According to r2SCAN+rVV10//rev-vdW-DF2, the reaction CH3C(C)C(C)CH3* + O* → CH3C(C)C(C)CH2* + OH* on the Ru(0001) surface (remark: not checked against measurements) has an energy change of the surface reaction, each species adsorbed on its own of 0.61 eV.